| crystal | system | theory | remark | transition level above valence band of 4H-SiC (+2/+1) [eV] |
|---|---|---|---|---|
| C on Si's site with added F near the interface of SiO2 on the polar faces of 4H-SiC | 3.2 Å into the 4H-SiC from interface 1, the Si face, (0001), of 4H-SiC against SiO2 | HSE06 | one site in one model; a metastable level; includes a wider rearrangement of the stack; its depth differs with its charge; this method missed its lab check | 0.22 |